{"formula": "MgMnSe2O8", "sg": "I-4m2", "xc": "DFT (PBEsol)", "largest spin moment on one atom [μB]": 4.452}
{"formula": "Mg2PbMnO6", "sg": "R3", "xc": "DFT (r2SCAN)", "largest spin moment on one atom [μB]": 2.808}
{"formula": "NdP (neodymium monophosphide)", "sg": "Fm-3m", "case": "(001) facet, 8.7 Å slab", "xc": "DFT (r2SCAN)", "largest spin moment on one atom [μB]": 3.055}
{"formula": "M-gadolinium orthoniobate", "xc": "PBEsol+U", "largest spin moment on one atom [μB]": 6.847}
{"formula": "Ag2FeSnS4", "sg": "Fmm2", "xc": "DFT (PBEsol)", "largest spin moment on one atom [μB]": 2.993}
{"formula": "beta-magnesium molybdate", "sg": "C2/m", "case": "Si atom occupying an O lattice site (site 2 of 5), 1/32 substitution", "xc": "DFT (PBEsol)", "remark": "doubtful: two programs disagree under PBEsol", "largest spin moment on one atom [μB]": 0.402}
{"formula": "CeIrIn5", "sg": "P4/mmm", "case": "Mn atom occupying an Ir lattice site, 1/4 substitution", "xc": "DFT (r2SCAN)", "largest spin moment on one atom [μB]": 3.246}
{"formula": "CrAsTe", "sg": "Pca21", "case": "(100) facet, 12.6 Å slab", "xc": "HSE12", "largest spin moment on one atom [μB]": 3.365}
{"formula": "H2CuFe2As2O10", "sg": "P-1", "xc": "DFT (r2SCAN)", "remark": "not the ground state", "largest spin moment on one atom [μB]": 4.034}
{"formula": "Rb3CrH6", "sg": "Fm-3m", "case": "(110) facet, 6.2 Å slab", "xc": "DFT (PBEsol)", "largest spin moment on one atom [μB]": 2.225}
{"formula": "Mo2V2S3Se5", "sg": "P3m1", "xc": "HSE12", "largest spin moment on one atom [μB]": 1.338}
{"formula": "NdScO4", "sg": "Cm", "xc": "PBEsol+SOC", "largest spin moment on one atom [μB]": 2.756, "largest orbital moment on one atom, in size [μB]": 1.769}